| Formula | Case | Theory | Remark | Result |
|---|---|---|---|---|
| pristine Mo(110) surface | reaction SiH2Cl* → SiH2* + Cl* (further dissociation; following SiH2Cl2 → SiH2Cl* + Cl*; the grafted Si is bonded to three Mo of the surface), in-plane supercell area 1.12 nm² | r2SCAN+rVV10 | - | transition-state interatomic distance of the Si–Cl bond broken in the reaction 2.31 Å; lower bound on the TS imaginary frequency 53 cm⁻¹ |
| Si(100)-(2×1), with one H on each dimer atom | reaction Si-H* + MoO2Cl2 → Si-Cl* + MoHO2Cl (ligand's swap with surface hydrogen), 1.18 nm² cell | r2SCAN+rVV10 | - | d(Si–Cl) at the TS (bond formed) 2.41 Å; d(Mo–H) at the TS (bond formed) 1.82 Å; transition-state interatomic distance of the Si–H bond broken in the reaction 1.78 Å; transition-state interatomic distance of the Mo–Cl bond broken in the reaction 2.48 Å; lower bound on the TS imaginary frequency 71 cm⁻¹ |
| amorphous SiO2 with a surface F coverage of 4.1 nm⁻² | etch step (*O)2SiF2 + HCl(g) → (*O)SiClF2 + *OH (HCl breaking the Si-O back bond), cleavage of the 1.61 Å bond of the Si initially coordinated by F at 1.56 and 1.58 Å and O at 1.60 and 1.61 Å, cell area 1.45 nm² | r2SCAN+rVV10 | one patch of a glass that a learned potential made; one site of one small amorphous model; the surface is metastable, as it has a lower form | Si-Cl distance at the transition state (a bond that the reaction forms) 2.42 Å; O-H distance at the transition state (a bond that the reaction forms) 1.10 Å; chlorine–hydrogen separation in the transition state for the bond that breaks 1.66 Å; silicon–oxygen separation in the transition state for the bond that breaks 1.77 Å; TS imaginary frequency (lower bound) 308 cm⁻¹ |
| a-Si3N4 with 4.3 NH2/nm² and 4.3 NH/nm² | etch step (*N)2SiF2 + HCl(g) → (*N)SiClF2 + *NH (HCl breaking the Si-N back bond; once the site has reacted with 1 HF), cleavage of the 1.73 Å bond of the Si initially coordinated by F at 1.59 and 1.61 Å and N at 1.73 and 1.75 Å, cell area 1.16 nm² | r2SCAN+rVV10 | one patch of a glass that a learned potential made; one site of one small amorphous model; the surface is metastable, as it has a lower form | Si-Cl distance at the transition state (a bond that the reaction forms) 2.38 Å; N-H distance at the transition state (a bond that the reaction forms) 1.04 Å; chlorine–hydrogen separation in the transition state for the bond that breaks 2.03 Å; silicon–nitrogen separation in the transition state for the bond that breaks 2.03 Å |
| Si0.5Ge0.5(100), with OH on each dimer's Si and H on its Ge, on alternate sides of the row | etch step (*Ge)(*GeH)(*Si)Si(OH) + HCl(g) → (*Ge)(*GeH)(*Si)SiCl + H2O(g) (HCl replacing OH), at the Si that starts bonded to O at 1.66, Si at 2.36, Ge at 2.40 and Ge at 2.47 Å, whose 1.66 Å bond breaks, 1.22 nm² cell | r2SCAN+rVV10 | one random arrangement of the alloy | Si-Cl distance at the transition state (a bond that the reaction forms) 2.59 Å; O-H distance at the transition state (a bond that the reaction forms) 1.00 Å; chlorine–hydrogen separation in the transition state for the bond that breaks 2.03 Å; silicon–oxygen separation in the transition state for the bond that breaks 1.93 Å |
| clean copper (111) surface | reaction SiMe3Cl → SiMe3* + Cl* (SiMe3Cl = chlorotrimethylsilane), in-plane cell area 0.88 nm² | r2SCAN+rVV10 | - | Si–Cl separation at the saddle point for the bond that breaks 2.45 Å; lower limit of the transition-state imaginary frequency 176 cm⁻¹; ZPE(TS) − ZPE(separated reactants) -0.03 eV |
| pristine Ru(0001) surface | reaction SiCl4 → SiCl3* + Cl* (dissociative adsorption), in-plane supercell area 1.01 nm² | r2SCAN+rVV10 | - | transition-state interatomic distance of the Si–Cl bond broken in the reaction 2.08 Å; lower bound on the TS imaginary frequency 148 cm⁻¹ |